DFT results

[PBEsol] LN-type SnZnO3, Re replacing Sn, 1 in 8: ΔE_sub = 1.95 eV
[r2SCAN+rVV10] α-quartz GeO2 (space group No. 152), Li replacing Ge, 1 in 9: ΔE_sub = 6.83 eV
[PBEsol] hexagonal intermetallic Sc2ZrAl6 (space group No. 191), Hf replacing Zr, 1 in 6: ΔE_sub = 0.30 eV
[PET-MAD-S 1.6 (machine-learned potential)] trigonal titanium germanide (Ti5Ge3) (space group No. 162), Sn replacing Ge, 1 in 18: ΔE_sub = 1.24 eV
[r2SCAN+SOC] orthorhombic gallium aluminum antimonide (Ga5Al3Sb8) (space group No. 35), Si replacing Sb (next to 3 Al and 1 Ga), 1 in 16 (remark: doubtful: it includes the strain energy of another functional's geometry): ΔE_sub = 1.06 eV
[PBEsol] trigonal intermetallic Na3Bi (space group No. 165), Ge replacing Bi, 1 in 6: ΔE_sub = 1.79 eV
[r2SCAN] rhombohedral intermetallic Zr2FeAl3 (space group No. 166), Hf replacing Zr, 1 in 8: ΔE_sub = 0.16 eV
[TM] orthorhombic thallium copper hafnium selenide (TlCuHfSe3) (space group No. 63), Zn replacing Cu, 1 in 6 (remark: doubtful: it includes the strain energy of another functional's geometry): ΔE_sub = 0.16 eV